First-principles data

Mg3TaPd4 in P4/mmm by DFT-PBEsol (remark: without LO-TO splitting) → highest-frequency Γ mode without LO–TO splitting 298 cm-1
KNaSbH in P3m1 by hybrid DFT (HSE06) (remark: without LO-TO splitting) → highest-frequency Γ mode without LO–TO splitting 1704 cm-1
In₃B₄P₄As₃ in R3m by PET-OMat-S (machine-learned potential) (remark: without LO-TO splitting) → highest-frequency Γ mode without LO–TO splitting 745 cm-1
SrCaSc₄O₈ in F-43m by DFT (r2SCAN) (remark: without LO-TO splitting) → highest-frequency Γ mode without LO–TO splitting 648 cm-1
TiTa2Ir in P42/mmc by PET-OMat-S (machine-learned potential) (remark: without LO-TO splitting) → highest-frequency Γ mode without LO–TO splitting 319 cm-1
BiPS₂I₂ in Pm, fixed BiPSe₂I₂ cell by r²SCAN+D3(BJ) (remark: without LO-TO splitting) → highest-frequency Γ mode without LO–TO splitting 444 cm-1
Hf₂TiRu₃Fe₃Sn₃ in Imm2 by SevenNet-0 (machine-learned potential) (remark: without LO-TO splitting) → highest-frequency Γ mode without LO–TO splitting 218 cm-1
Sc₃Pt₂Zn in P4/mmm by MACE-MPA-0 (machine-learned potential) (remark: without LO-TO splitting) → highest-frequency Γ mode without LO–TO splitting 218 cm-1
GaNbO₄ in F-43m by hybrid DFT (HSE06) (remark: without LO-TO splitting) → highest-frequency Γ mode without LO–TO splitting 1049 cm-1
Y₂Fe₂Ga in Immm by DFT-PBEsol (remark: without LO-TO splitting) → highest-frequency Γ mode without LO–TO splitting 224 cm-1
InAl₂N₃ in P3m1 by DFT-PBEsol (remark: without LO-TO splitting) → highest-frequency Γ mode without LO–TO splitting 780 cm-1
Hf₅W in P4/mmm by PET-OMat-S (machine-learned potential) (remark: without LO-TO splitting) → highest-frequency Γ mode without LO–TO splitting 131 cm-1